First-principles data

## monoclinic CaRuSb2Te6 (space group Pm, #6)
r²SCAN results
density: 6.16 g cm⁻³
energy relative to competing phases: 68 meV/atom
crystal binding energy relative to isolated atoms: 3.21 eV/atom
N(E_F): 0.04 per eV per atom

## monoclinic iron(II) thiocyanate (Fe(SCN)2) (space group C2/m, #12)
r2SCAN+rVV10 results
density: 2.86 g cm⁻³
energy relative to competing phases: 385 meV/atom
crystal binding energy relative to isolated atoms: 5.02 eV/atom

## orthorhombic Sc2BiTe (space group Pbcm, #57)
r²SCAN results
density: 6.62 g cm⁻³
energy relative to competing phases: -17 meV/atom
crystal binding energy relative to isolated atoms: 4.26 eV/atom
N(E_F): 0.50 per eV per atom

## monoclinic Sc4As2S3 (space group C2/m, #12)
r2SCAN+rVV10 results
density: 3.77 g cm⁻³
energy relative to competing phases: 20 meV/atom
crystal binding energy relative to isolated atoms: 5.51 eV/atom
N(E_F): 0.05 per eV per atom

## orthorhombic ZnAlPO (space group Pca2_1, #29)
r2SCAN+rVV10 results
density: 3.61 g cm⁻³
energy relative to competing phases: 127 meV/atom
crystal binding energy relative to isolated atoms: 4.46 eV/atom

## rhombohedral NiCr2GeO6 (space group R3, #146)
r2SCAN+U results
density: 5.68 g cm⁻³
energy relative to competing phases: 25 meV/atom

## triclinic Ag5TiS4 (space group P-1, #2)
r2SCAN+rVV10 results
density: 6.46 g cm⁻³
energy relative to competing phases: 49 meV/atom
crystal binding energy relative to isolated atoms: 3.78 eV/atom

## monoclinic ordered Ta2.5Nb0.5C2 (space group C2/m, #12)
r²SCAN results
density: 13.49 g cm⁻³
energy relative to competing phases: 85 meV/atom
crystal binding energy relative to isolated atoms: 8.29 eV/atom
N(E_F): 0.23 per eV per atom

## triclinic Ag3ScGeO5 (space group P-1, #2)
r²SCAN results
density: 6.62 g cm⁻³
energy relative to competing phases: 34 meV/atom
crystal binding energy relative to isolated atoms: 4.63 eV/atom

## rhombohedral gallium trichloride (GaCl3) (space group R-3c, #167)
r²SCAN results
density: 3.44 g cm⁻³
energy relative to competing phases: 156 meV/atom
crystal binding energy relative to isolated atoms: 2.84 eV/atom
observed: GaCl3 (phase not stated): cohesive energy = 2.97 eV per atom (heats of formation); GaCl3 (triclinic, P-1): density = 2.47 g/cm³

## orthorhombic LiSr4CuNi2N4 (space group Fmmm, #69)
r²SCAN results
density: 4.79 g cm⁻³
energy relative to competing phases: -2 meV/atom
N(E_F): 0.23 per eV per atom

## cubic GaSi5 (space group Pm-3n, #223)
r²SCAN results
density: 2.56 g cm⁻³
energy relative to competing phases: 185 meV/atom
crystal binding energy relative to isolated atoms: 4.18 eV/atom
N(E_F): 0.35 per eV per atom